Calculated properties

Calculations on the Mg(Na) defect in Au3LiNa2 in P6_3/mmc (1 in 12) with GAM yield a density of states within about 0.4 eV of the Fermi energy of 0.293 states/eV per atom. With HSE06, we obtain for CaNi8Y3 in Cm a density of states within about 0.4 eV of the Fermi energy of 0.499 states/eV per atom. Calculations on Zr2TiSe6 in C2/m with rev-vdW-DF2 yield a density of states within about 0.4 eV of the Fermi energy of 0.251 states/eV per atom. With r²SCAN+rVV10, we obtain for the Zn(Co) defect in CoFe2Pd9 in P4/mmm (1 in 4) (remark: doubtful: the run may have ended in a false, metastable or unconverged electronic or spin state) a density of states within about 0.4 eV of the Fermi energy of 0.750 states/eV per atom and a spin polarisation in the vicinity of the Fermi level of -40.80 %. With HISS, we obtain for Ni2SeTeY7 in Imm2 a density of states within about 0.4 eV of the Fermi energy of 0.608 states/eV per atom and an Y7Ni2Te2–Y7Ni2Se2 mixing energy (Imm2 endmembers as reference) of 1.862 meV/atom. Calculations on Fe6Co4PtNi in P4mm with HSE06 yield a density of states within about 0.4 eV of the Fermi energy of 0.196 states/eV per atom, a spin polarisation in the vicinity of the Fermi level of 9.35 % and a largest atomic spin magnetic moment of 3.523 μB. Calculations on Co2PtNi3 in R-3m with r2SCAN yield a density of states within about 0.4 eV of the Fermi energy of 0.988 states/eV per atom, a spin polarisation in the vicinity of the Fermi level of -70.78 % and a largest atomic spin magnetic moment of 2.061 μB. With optB88-vdW, we obtain for the Cd(Sn) defect (10-fold site) in Pt2Sn3 in P6_3/mmc (16.7% Cd) a density of states within about 0.4 eV of the Fermi energy of 0.328 states/eV per atom.